{"compound": "H_i near the SiO2/Si(001) interface in model 2", "system": "d = 1.9 Å into Si from interface 2, 2-fold Si coordination for q = +1, 1-fold for q = -1", "method": "HISS", "remark": "one site in one model; shallow levels aren't counted", "q(EF = E_VBM), Si [e]": 1, "most stable charge state for a Fermi level at the Si conduction-band edge [e]": -1}
{"compound": "V_Si near the Si3N4/Si(001) interface", "system": "9.3 Å into the Si from interface 2, Si coordination 4", "method": "TASK", "remark": "one site in one model; shallow levels aren't counted; a nearby site is lower; a lower state of another sort isn't counted; the defect moves or rebonds away from this site", "q(EF = E_VBM), Si [e]": 0.00, "most stable charge state for a Fermi level at the Si conduction-band edge [e]": -2}